Computed values

DFT (LDA) gives Co6YGe6 (P6/mmm, No. 191) a formation energy of -0.4 eV/atom.

DFT-PBE gives WZrHfSe6 (P3m1, No. 156) a N(E) within ~0.2 eV of EF of 0.257 states/eV per atom.

DFT-PBE predicts that Cu2FeSnSe4 (Fmm2) (-1.6% biaxial strain in the (100) plane) has a longest Se–neighbour distance in the first coordination sphere of 2.667 Å and a perpendicular strain ε⊥ along the (100) normal of 1.392 %.

SevenNet-0 (machine-learned potential) gives Ba2NbSnO6 (P4/mmm) a bulk modulus of 116 GPa.

DFT-PBEsol predicts that cubic CoSe2 (Pa-3) (+2% uniaxial strain along [111]) has a N(E) within ~0.4 eV of EF of 0.725 states/eV per atom, an E_strained − E_unstrained of 3.328 meV atom⁻¹ and an applied uniaxial stress (σ > 0 for tension) of 3.402 GPa.

AM05 predicts that ordered Ga0.5Al0.5As (Cm, No. 8) has a formation energy of -0.4 eV/atom.

WC predicts that cubic CdTe (F-43m, No. 216) (+2.4% uniaxial strain along [001]) (remark: doubtful: it includes the strain energy of another functional's geometry) has an E_strained − E_unstrained of 0.953 meV atom⁻¹.

GFN1-xTB (tight binding) predicts that ordered Sn0.1Si0.4Ge0.5 (Cm, No. 8) has a volume of 24 Å³ per atom.

r2SCAN+D3(BJ) gives Ge11C (P3m1, No. 156) a N(E) within ~0.4 eV of EF of 0.064 states/eV per atom.

PBE+D3(BJ) predicts that SiTiN2F2 (Cmmm, No. 65) (on the lattice of SiGeN2F2) has an average distance from each atom to its closest neighbor of 1.880 Å and a mean distance between the titanium site and the 6 closest atoms of 1.975 Å.

optB88-vdW predicts that Ge2Sc2Se2Te3 (Cm, No. 8) (remark: doubtful: it includes the strain energy of another functional's geometry) has a formation energy of -0.9 eV/atom.

GW (G0W0 from LDA) gives MgCaS2 (P4/mmm, No. 123) a calculated lowest direct bandgap of 3.650 eV.

DFT-PBEsol predicts that InBSF4 (F-43m, No. 216) (remark: doubtful) has a frequency of the lowest Γ-point optical mode (negative values denote imaginary frequencies) of -55.45 cm^-1.

DFT-PBEsol gives a sheet of Sn3GeS8 (+3% uniaxial strain along a shortest lattice vector) a me* of 0.41 m0.

DFT-PBE predicts that HfO2 (P4_2/mnm, No. 136) (on the lattice of VO2) has a frequency of the lowest Γ-point optical mode (negative values denote imaginary frequencies) of -266.5 cm^-1.

DFT-PBEsol gives Pt2Mo-type VNi2 (Immm) (-1% uniaxial strain along [100]) a frequency of the lowest Γ-point optical mode (negative values denote imaginary frequencies) of 189.5 cm^-1.